Simulation summary

We ran r²SCAN on r²SCAN+rVV10 geometries on a C atom (bonded to 3 H and Si; one of 3 alike) of intact adsorbed SiMe3Cl on 0.5 ML O(3-fold hollow)/Mo(110)-(2×1) (adsorbed at an areal density of 0.89/nm²) (remark: at best metastable, as a reacted form is lower; the hole is probably overscreened in this small cell) and found that its Bader charge of C (with the core hole, counting its charge) is -1.44 e and its adsorbate's gain of Bader electrons with the core hole (which overstates the charge transfer) is 0.24. When a C atom (bonded to H and 2 C; one of 2 alike) of gaseous bis(acetylacetonato)platinum (Pt(acac)2) (gas phase, single molecule) is calculated with r²SCAN on r²SCAN+rVV10 geometries, the Bader charge of C (ground state) is 0.05 e and the Bader charge of C (with the core hole, counting its charge) is -1.27 e. When a C atom (in C2H5F4W; bonded to 3 H and C) of the adsorbed product of the step O-WF5* + BEt3 → O-WEtF4* + BEt2F (earlier: WF6 binds at O-H and loses F as HF) on α-cristobalite SiO2(101) with 4.9 single silanols per nm² (coverage 0.61 per nm²) is calculated with r²SCAN on r²SCAN+rVV10 geometries (remark: the product may have lower forms), the Bader charge of C (ground state) is -0.03 e, the Bader charge of C (with the core hole, counting its charge) is -1.11 e and the adsorbate's gain of Bader electrons with the core hole (which overstates the charge transfer) is 0.08. We ran r²SCAN on r²SCAN+rVV10 geometries on a C atom (in C5O5W; bonded to O and W, and to Rh of the surface; one of 2 alike) of the adsorbed product of the step W(CO)5* → W(CO)4* + CO* (earlier: W(CO)6 dissociates at its bond to CO) on adsorbate-free Rh(111) (adsorbed at an areal density of 1.01/nm²) (remark: the product may have lower forms) and found that its Bader charge of C (ground state) is 0.76 e, its Bader charge of C (with the core hole, counting its charge) is 0.11 e and its adsorbate's gain of Bader electrons with the core hole (which overstates the charge transfer) is 1.02. When a C atom (bonded to H, N and 2 C; C-N 1.48 Å, C-C 1.52 to 1.53 Å) of intact adsorbed SiH3(NiPr2) on adsorbate-free Ru(0001) (adsorbed at an areal density of 0.99/nm²) is calculated with r²SCAN on r²SCAN+rVV10 geometries (remark: at best metastable, as a reacted form is lower), the Bader charge of C (ground state) is 0.37 e, the Bader charge of C (with the core hole, counting its charge) is -0.71 e and the adsorbate's gain of Bader electrons with the core hole (which overstates the charge transfer) is 0.42. We ran r²SCAN on C replacing Si next to O replacing N (C_Si–O_N) in beta-Si₃N₄ (charge -1, on the N site with 3 Si at 1.73 to 1.74 Å, atom: C with 3 N at 1.51 to 1.54 Å and 1 Si at 1.95 Å, part of the defect) and found that its Bader charge of C (ground state) is 0.45 e. We ran r²SCAN on r²SCAN+rVV10 geometries on a C atom (bonded to 3 H and N; one of 6 alike) of gaseous tris(dimethylamido)indium (In(NMe2)3) (gas phase, single molecule) and found that its Bader charge of C (ground state) is 0.40 e and its Bader charge of C (with the core hole, counting its charge) is -0.74 e. We ran r²SCAN on r²SCAN+rVV10 geometries on a C atom (bonded to 3 H and C; C-C 1.49 Å) of intact adsorbed acetone on bare alpha-Al₂O₃ (0001) (adsorbed at an areal density of 0.73/nm²) (remark: less sure, as electrons probably drifted into a level that the hole pulls down) and found that its Bader charge of C (with the core hole, counting its charge) is -1.12 e and its adsorbate's gain of Bader electrons with the core hole (which overstates the charge transfer) is 0.18. When a C atom (bonded to O and Mo; one of 4 alike) of intact adsorbed Mo(CO)6 on Ir(111)-(2×2)-O (θ = 1/4, fcc sites) (adsorbed at an areal density of 0.98/nm²) is calculated with r²SCAN on r²SCAN+rVV10 geometries (remark: partly dissociated, with a bond stretched by over 18%; at best metastable, as a reacted form is lower; a bond of the surface opens), the Bader charge of C (ground state) is 0.91 e, the Bader charge of C (with the core hole, counting its charge) is 0.28 e, the adsorbate's gain of Bader electrons with the core hole (which overstates the charge transfer) is 0.92 and the range of the initial-state C 1s shifts over the like atoms (highest less lowest) is 0.28 eV. When a C atom (in C2H6N; bonded to 3 H and N; one of 2 alike) of the adsorbed product of the step Hf(NMe2)4 → Hf(NMe2)3* + NMe2* on bare GaN(10-10) (coverage 1.01 per nm²) is calculated with r²SCAN on r²SCAN+rVV10 geometries (remark: the product may have lower forms), the Bader charge of C (ground state) is 0.38 e, the Bader charge of C (with the core hole, counting its charge) is -0.76 e and the adsorbate's gain of Bader electrons with the core hole (which overstates the charge transfer) is 0.23. When a C atom (bonded to 3 H and Si; one of 3 alike) of intact adsorbed SiMe3(NMe2) on distorted form of the adsorbate-free c-TaN(100) surface (adsorbed at an areal density of 0.65/nm²) is calculated with r²SCAN on r²SCAN+rVV10 geometries (remark: the thin slab distorts; the surface is metastable, as it has a lower form; at best metastable, as a reacted form is lower; the hole is probably overscreened in this small cell), the Bader charge of C (with the core hole, counting its charge) is -1.45 e and the adsorbate's gain of Bader electrons with the core hole (which overstates the charge transfer) is 0.50. When a C atom (in C2HF3O2; bonded to 3 F and C) of reacted CF3COOH (inserted into a surface Si-Si bond) on Si(100)-(2×1), with one OH and one H on each dimer, and every OH on the same side of the row (coverage 0.85 per nm²) is calculated with r²SCAN on r²SCAN+rVV10 geometries (remark: other products may be lower), the Bader charge of C (ground state) is 1.82 e. When a C atom (bonded to 4 C) of gaseous dicobalt hexacarbonyl tert-butylacetylene (CCTBA) (isolated molecule) is calculated with r²SCAN on r²SCAN+rVV10 geometries, the Bader charge of C (ground state) is 0.14 e and the Bader charge of C (with the core hole, counting its charge) is -0.98 e. We ran r²SCAN on r²SCAN+rVV10 geometries on a C atom (bonded to 2 O and C) of intact adsorbed acetic acid on Ge(100)-p(2×2) (clean, buckled dimers) (adsorbed at an areal density of 0.78/nm²) (remark: less sure, as electrons probably drifted into a level that the hole pulls down) and found that its Bader charge of C (with the core hole, counting its charge) is 0.38 e and its adsorbate's gain of Bader electrons with the core hole (which overstates the charge transfer) is 0.72. We ran r²SCAN on r²SCAN+rVV10 geometries on a C atom (bonded to 2 H, C and S) of intact adsorbed EtSH on bare GaAs (110) substrate (adsorbed at an areal density of 0.74/nm²) (remark: less sure, as electrons probably drifted into a level that the hole pulls down) and found that its Bader charge of C (with the core hole, counting its charge) is -1.08 e and its adsorbate's gain of Bader electrons with the core hole (which overstates the charge transfer) is 0.29. When a C atom (in CH3O; bonded to 3 H and O) of reacted MeOH (split into CH3O (on Ta) and H (on Ta)) on bare Ta(110) (coverage 0.81 per nm²) is calculated with r²SCAN on r²SCAN+rVV10 geometries (remark: other products may be lower), the Bader charge of C (ground state) is 0.40 e, the Bader charge of C (with the core hole, counting its charge) is -0.67 e and the adsorbate's gain of Bader electrons with the core hole (which overstates the charge transfer) is 0.44. When a C atom (bonded to H, 2 C and Ru, and to Ru of the surface; one of 2 alike) of intact adsorbed RuCp2 on bare RuAl (110) substrate (adsorbed at an areal density of 1.00/nm²) is calculated with r²SCAN on r²SCAN+rVV10 geometries (remark: at best metastable, as a reacted form is lower), the Bader charge of C (ground state) is -0.23 e, the Bader charge of C (with the core hole, counting its charge) is -1.22 e and the adsorbate's gain of Bader electrons with the core hole (which overstates the charge transfer) is 0.57. We ran r²SCAN on r²SCAN+rVV10 geometries on a C atom (bonded to 2 H, O and C; one of 3 alike) of intact adsorbed (3-aminopropyl)triethoxysilane on hydroxylated monoclinic HfO2(-111), with 2.3 terminal OH and 2.3 bridging OH per nm² (coverage 0.76 per nm²) (remark: partly dissociated, with a bond stretched by over 18%; a bond of the surface opens) and found that its Bader charge of C (ground state) is 0.54 e, its Bader charge of C (with the core hole, counting its charge) is -0.54 e, its adsorbate's gain of Bader electrons with the core hole (which overstates the charge transfer) is 0.11 and its range of the initial-state C 1s shifts over the like atoms (highest less lowest) is 0.37 eV. When a C atom (bonded to 3 H and C) of intact adsorbed EtI on bare TiN (100) substrate (adsorbed at an areal density of 0.86/nm²) is calculated with r²SCAN on r²SCAN+rVV10 geometries, the Bader charge of C (ground state) is 0.01 e, the Bader charge of C (with the core hole, counting its charge) is -1.14 e and the adsorbate's gain of Bader electrons with the core hole (which overstates the charge transfer) is 0.75. When a C atom (in C6H18HfN3; bonded to 3 H and N; one of 6 alike) of the adsorbed product of the step O-H* + Hf(NMe2)4 → O-Hf(NMe2)3* + HNMe2 on hydroxylated (0001) surface of hexagonal La₂O₃ with 10.0 OH groups per nm² (adsorbed at an areal density of 0.83/nm²) is calculated with r²SCAN on r²SCAN+rVV10 geometries (remark: one of several forms of this termination; the surface is metastable, as it has a lower form; the product may have lower forms), the Bader charge of C (ground state) is 0.41 e and the range of the initial-state C 1s shifts over the like atoms (highest less lowest) is 0.44 eV. When a C atom (bonded to 3 H and Si; one of 3 alike) of intact adsorbed SiMe3Cl on bare MgO (100) substrate (adsorbed at an areal density of 0.71/nm²) is calculated with r²SCAN on r²SCAN+rVV10 geometries (remark: at best metastable, as a reacted form is lower), the Bader charge of C (ground state) is -0.80 e, the Bader charge of C (with the core hole, counting its charge) is -1.45 e and the adsorbate's gain of Bader electrons with the core hole (which overstates the charge transfer) is 0.09. When a C atom (in C2H5S; bonded to 2 H, C and S) of the adsorbed product of the step EtSH → SEt* + H* (EtSH dissociates at a bond to H) on adsorbate-free W(110) (adsorbed at an areal density of 0.88/nm²) is calculated with r²SCAN on r²SCAN+rVV10 geometries (remark: the product may have lower forms), the Bader charge of C (ground state) is -0.10 e, the Bader charge of C (with the core hole, counting its charge) is -1.05 e and the adsorbate's gain of Bader electrons with the core hole (which overstates the charge transfer) is 0.74. We ran r²SCAN on r²SCAN+rVV10 geometries on a C atom (in C4H10O3P; bonded to 2 H and 2 C; one of 2 alike) of reacted BuPO3H2 (split into C4H10O3P (on Zr) and H (on O)) on hydroxylated monoclinic ZrO2(-111), with 4.5 bridging OH per nm² (coverage 0.75 per nm²) (remark: other products may be lower) and found that its Bader charge of C (ground state) is 0.10 e, its Bader charge of C (with the core hole, counting its charge) is -1.04 e, its adsorbate's gain of Bader electrons with the core hole (which overstates the charge transfer) is 0.08 and its range of the initial-state C 1s shifts over the like atoms (highest less lowest) is 0.25 eV. When P replacing C next to a C self-interstitial (P_C–Cᵢ) in 4H-SiC (P6₃mc, hexagonal) (4H phase, q = +1, C lattice site with 4 C–Si distances of 1.89 Å) is calculated with r²SCAN, the Bader charge of C (one atom 0.9 Å from the defect's centre) is -1.57 e, the Bader charge of Si (one atom 1.9 Å from the defect's centre) is 2.70 e, the Bader charge of Si (one atom 2.2 Å from the defect's centre, the lower in value of 2 sorts there) is 2.66 e, the Bader charge of Si (one atom 2.2 Å from the defect's centre, the higher in value of 2 sorts there) is 2.75 e, the Bader charge of C (one atom 2.2 Å from the defect's centre) is -1.91 e and the Bader charge of Si (one atom 2.5 Å from the defect's centre) is 2.65 e.